transition-state theory on optB88-vdW//r2SCAN+rVV10 run on hydroxylated monoclinic HfO2(-111), with 2.3 terminal OH and 2.3 bridging OH per nm², reaction Ru(tmm)(CO)3 → RuC7H6O3* (in which the surface's O-H bond parts; Ru(tmm)(CO)3 = tricarbonyl(trimethylenemethane)ruthenium) at a full inhibitor layer of (dimethylamino)trimethylsilane (bound by SiMe3(NMe2) + H* → SiC3H9* + C2H7N; 3.1 per nm²), less one molecule per cell,, 1.31 nm² cell, gas at 10 Pa (remark: not checked against measurements; the reference layer relaxed to a lower form; with estimated vibrations) finished: Arrhenius activation energy of the reaction from the adsorbed state (250 °C) = 0.99 eV, log10 of the rate constant of the reaction from the adsorbed state in s⁻¹ (250 °C) = 3.5, log10 of the reverse rate constant in s⁻¹ (250 °C) = 6.9, log10 of the forward rate per site in s⁻¹, ignoring the reverse reaction (250 °C) = -5.5
transition-state theory on optB88-vdW//r2SCAN+rVV10 run on Cu(111) (clean surface), reaction Ru(EtCp)2 → Ru(EtCp)* + EtCp* (Ru(EtCp)2 = bis(ethylcyclopentadienyl)ruthenium) at a full inhibitor layer of 1-hexene (bound by BuCHCH2 → C6H11* + ½ H2; 2.7 per nm²), less one molecule per cell,, 1.48 nm² cell, gas at 10 Pa (remark: not checked against measurements; from a constrained structure, not a true saddle; the inhibitors move aside, over an unknown barrier; with estimated vibrations) finished: log10 of the rate constant of the reaction from the adsorbed state in s⁻¹ (250 °C) = -4.4
optB88-vdW//r2SCAN+rVV10 run on clean TiN(100), bis(1-dimethylamino-2-propoxo)copper adsorbed on a full inhibitor layer of aniline (bound by aniline → C6H6N* + ½ H2; 4.5 per nm²), less one molecule per cell,, 1.78 nm² cell (remark: not checked against measurements; its electronic state is in doubt) finished: molecular adsorption energy (negative if bound) = -1.10 eV
transition-state theory on rev-vdW-DF2//r2SCAN+rVV10 run on Ru(0001) (clean surface), reaction HfCl4 → HfCl3* + Cl* at a full inhibitor layer of 1-hexene (bound by BuCHCH2 → C6H11* + ½ H2; 4.4 per nm²), 1.57 nm² cell, gas at 10 Pa (remark: not checked against measurements; from a constrained structure, not a true saddle; the inhibitors move aside, over an unknown barrier; the top may be a constrained point on the way into the layer; with estimated vibrations) finished: Arrhenius activation energy of the reaction from the adsorbed state (250 °C) = 1.34 eV, log10 of the rate constant of the reaction from the adsorbed state in s⁻¹ (250 °C) = -0.6, log10 of the reverse rate constant in s⁻¹ (250 °C) = 2.0, log10 of the forward rate per site in s⁻¹, ignoring the reverse reaction (250 °C) = -9.9
transition-state theory on rev-vdW-DF2//r2SCAN+rVV10 run on W(110) (clean surface), reaction SiH3(NSi2H6) → SiH2(NSi2H6)* + H* at a full inhibitor layer of aniline (bound by aniline → C6H6N* + ½ H2; 2.7 per nm²), 1.48 nm² cell, gas at 10 Pa (remark: not checked against measurements; from a constrained structure, not a true saddle; the inhibitors move aside, over an unknown barrier; the rate leaves out the wait in a deeper state, so may be far too fast; the top may be a constrained point on the way into the layer; with estimated vibrations) finished: Arrhenius activation energy of the reaction from the adsorbed state (250 °C) = 0.37 eV, log10 of the rate constant of the reaction from the adsorbed state in s⁻¹ (250 °C) = 8.5, log10 of the reverse rate constant in s⁻¹ (250 °C) = -3.0, log10 of the reaction probability per collision (250 °C) = -2.8
transition-state theory on HSE06-D3(BJ)//r2SCAN+rVV10 run on α-cristobalite SiO2(101) with 4.9 OCH3 per nm², reaction OMe* + MoOCl4 → Cl* + MoOCl3(OMe), 1.63 nm² cell, gas at 10 Pa (remark: r2SCAN+rVV10 missed its lab check on sticking probabilities) finished: log10 of the net rate per site in s⁻¹, ignoring competing reactions (150 °C) = -10.2, log10 of the net rate per site in s⁻¹, ignoring competing reactions (250 °C) = -8.6, log10 of the net rate per site in s⁻¹, ignoring competing reactions (350 °C) = -7.4, log10 of the net rate per site in s⁻¹, ignoring competing reactions (450 °C) = -6.6